Calculations on LaSnBi<sub>3</sub> intermetallic (#57) with r²SCAN+rVV10 yield a formation energy of -0.45 eV per atom.
With r²SCAN+U, we obtain for NiIn(BO<sub>3</sub>)<sub>2</sub> (#2) a formation energy of -2.05 eV per atom.